Simulation summary

crystal	space group	functional	result
AuZnF6	P21/c, No. 14	r2SCAN meta-GGA	mean Zn Bader volume 8.5 Å^3; mean Au Bader volume 13.2 Å^3; mean F Bader volume 14.1 Å^3
BiSn3As4	Cmmm, No. 65	r²SCAN+rVV10	mean Sn Bader volume 22.0 Å^3; mean Bi Bader volume 25.3 Å^3; mean As Bader volume 25.7 Å^3
rhodium triiodide	C2/m, No. 12	r²SCAN+rVV10	mean Rh Bader volume 16.2 Å^3; mean I Bader volume 38.0 Å^3
Sn5PdAs4	I4/mmm, No. 139	r2SCAN meta-GGA	mean Pd Bader volume 22.7 Å^3; mean Sn Bader volume 21.5 Å^3; mean As Bader volume 25.0 Å^3
AgNiSe2	P63/mmc	r2SCAN meta-GGA	mean Ag Bader volume 25.7 Å^3; mean Ni Bader volume 10.5 Å^3; mean Se Bader volume 23.3 Å^3
Zn3Sc2Ge	Pmm2, No. 25	r2SCAN meta-GGA	mean Sc Bader volume 11.9 Å^3; mean Zn Bader volume 18.7 Å^3; mean Ge Bader volume 23.0 Å^3
Cu2NiSe3	Cc	r2SCAN meta-GGA	mean Cu Bader volume 14.2 Å^3; mean Ni Bader volume 13.5 Å^3; mean Se Bader volume 25.7 Å^3
C13H14N6O2	P-1	r²SCAN+rVV10	mean C Bader volume 8.8 Å^3; mean H Bader volume 6.0 Å^3; mean O Bader volume 15.7 Å^3; mean N Bader volume 13.7 Å^3
TiZr2MnS6	R3, No. 146	r2SCAN meta-GGA	mean Mn Bader volume 11.3 Å^3; mean Zr Bader volume 12.7 Å^3; mean Ti Bader volume 10.2 Å^3; mean S Bader volume 25.9 Å^3
CaRhZnGa2	I-4m2	r2SCAN meta-GGA	mean Ca Bader volume 13.9 Å^3; mean Rh Bader volume 22.5 Å^3; mean Zn Bader volume 16.1 Å^3; mean Ga Bader volume 19.4 Å^3
Ba5Ge2Br2	Cmce, No. 64	r²SCAN+rVV10	mean Ba Bader volume 32.6 Å^3; mean Ge Bader volume 47.0 Å^3; mean Br Bader volume 47.2 Å^3
Cs7NbS6O24	R-3, No. 148	r2SCAN meta-GGA	mean Cs Bader volume 36.8 Å^3; mean Nb Bader volume 9.0 Å^3; mean S Bader volume 3.7 Å^3; mean O Bader volume 17.8 Å^3